{"formula": "elementary step (CH3)2NNH2(ad) → CH3N(CH2)NH2(ad) + H(ad) on acac-modified Ru(0001) (ligand density 2.5 nm⁻²)", "case": "1.59 nm² cell, acac: acetylacetonate", "xc": "rev-vdW-DF2", "remark": "this method missed its lab check on clean surfaces' barriers", "transition-state energy relative to the adsorbed reactant [eV]": 0.41}
{"formula": "dissociation step *HCOOH → *HCO + *OH on Cl/Rh(211) with 5.6 Cl atoms per nm² already on the surface", "case": "A = 1.07 nm²", "xc": "rev-vdW-DF2", "remark": "this method missed its lab check on clean surfaces' barriers; the barrier may be too high, as the path starts above the reactants' lowest state; the layer rearranges into a higher form than its reference, and a lower one may exist", "transition-state energy relative to the adsorbed reactant [eV]": 1.00, "E_a,rev (from separately adsorbed products) [eV]": 0.68, "E_TS relative to the gas-phase reactant [eV]": 0.44, "transition-state energy relative to that on the clean surface, both referenced to the gas phase [eV]": 0.79}
{"formula": "dissociation of adsorbed Ir(acac)(CO)2 into Ir(acac)(CO)* and CO* on iridium(111) bearing a NH precoverage of 3.7 nm⁻²", "case": "1.61 nm² cell, acac: acetylacetonate", "xc": "rev-vdW-DF2", "remark": "this method missed its lab check on clean surfaces' barriers; the layer has a lower arrangement that the search missed; the search may have missed a lower arrangement of the layer", "transition-state energy relative to the adsorbed reactant [eV]": 0.69, "E_TS relative to the gas-phase reactant [eV]": -1.94, "transition-state energy relative to that on the clean surface, both referenced to the gas phase [eV]": 0.63}
{"formula": "the reaction Mo(CH2CHCH2)Cp(CO)2* → Mo(CH2CHCH2)Cp(CO)* + CO* on Mo(321) precovered with 10.8 H per nm²", "case": "1.67 nm² cell", "xc": "rev-vdW-DF2", "remark": "this method missed its lab check on clean surfaces' barriers; an adsorbate's ring lies on the surface, and has nearly left its metal; the saddle has no imaginary mode on a rigid slab", "transition-state energy relative to the adsorbed reactant [eV]": 0.33}